[OFR2] Ti₅CuSb₂ in C2/c, #15, substitutional zinc impurity at the copper site (Zn_Cu), substituted fraction x = 1/4 (remark: doubtful: it includes the strain energy of another functional's geometry): substitution energy E_sub = -0.4 eV
[PET-OMat-S (machine-learned potential)] CuF₃ in Im3̄, #204, substitutional platinum impurity at the copper site (Pt_Cu), substituted fraction x = 1/8: substitution energy E_sub = -0.8 eV
[DFT-LDA] TlBC4N4 in C2/c, P substituting for C, 1 in 16 (remark: doubtful: it includes the strain energy of another functional's geometry): substitution energy E_sub = 1.6 eV
[MACE-MPA-0 (machine-learned potential)] TiPdNi₄ in F4̄3m, #216, substitutional indium impurity at the palladium site (In_Pd), substituted fraction x = 1/4: substitution energy E_sub = -0.1 eV
[DFT-LDA] Hf3Cu in P4/mmm, Zn substituting for Cu, 1 in 8 (remark: doubtful: it includes the strain energy of another functional's geometry): substitution energy E_sub = 0.0 eV
[GGA-PBEsol] ordered Sn₀.₁₂₅Ge₀.₂₅Si₀.₆₂₅ in Amm2, #38, substitutional carbon impurity at the tin site (C_Sn), substituted fraction x = 1/4: substitution energy E_sub = 0.8 eV
[BEEF-vdW] ordered Cd₀.₂₅Hg₀.₇₅Te in R3m, #160, substitutional indium impurity at the mercury site (In_Hg) (site 2 of 3), substituted fraction x = 1/12 (remark: doubtful: it includes the strain energy of another functional's geometry): substitution energy E_sub = -0.4 eV
[SG4] BaPd₆Ge₄ in P6̄m2, #187, substitutional zinc impurity at the germanium site (Zn_Ge) (9-fold site), substituted fraction x = 1/12 (remark: doubtful: it includes the strain energy of another functional's geometry): substitution energy E_sub = 0.3 eV
[GGA-PBEsol] CsCl-type RuSi in Pm-3m, Hf substituting for Ru, 1 in 16: substitution energy E_sub = 2.5 eV
[r²SCAN] A15-type V₃Ge, substitutional cadmium impurity at the germanium site (Cd_Ge), substituted fraction x = 1/8: substitution energy E_sub = 2.8 eV
[MS-PBEl] MgAl2O4 in Cmcm, Zn substituting for Mg, 1 in 6 (remark: doubtful: it includes the strain energy of another functional's geometry): substitution energy E_sub = 3.2 eV
[PET-OMat-S (machine-learned potential)] Co3Cu2Al8 in Cmmm, Fe substituting for Co (8-fold site), 1 in 6: substitution energy E_sub = 0.7 eV
[PET-MAD-S 1.6 (machine-learned potential)] Y₈Sb₃Te₄ in C2/m, #12, substitutional phosphorus impurity at the tellurium site (P_Te) (site 3 of 3), substituted fraction x = 1/8: substitution energy E_sub = -0.9 eV
[GGA-PBEsol] PtPd₂Al in Fmmm, #69, substitutional lead impurity at the aluminum site (Pb_Al), substituted fraction x = 1/8: substitution energy E_sub = 2.2 eV
[PET-OMAD-S (machine-learned potential)] beta-Ti3Au in Pm-3n, Ca substituting for Ti, 1 in 24: substitution energy E_sub = 1.9 eV
[GGA-PBEsol] Sr₂V₂O₇ in C2/m, #12, substitutional titanium impurity at the vanadium site (Ti_V), substituted fraction x = 1/6: substitution energy E_sub = 1.3 eV